{"compound": "interstitial oxygen at an asymmetric grain boundary in bcc molybdenum (Σ23, 40.5°, (5 -14 3)∥(-5 -13 6))", "system": "MLIP stability rank 2/86 (rank 1 most stable), solute coverage 0.66 atoms/nm²", "method": "DFT-PBEsol", "remark": "not checked against measurements", "E_seg relative to the most stable site in bulk Mo (negative if bound) [eV]": -2.56}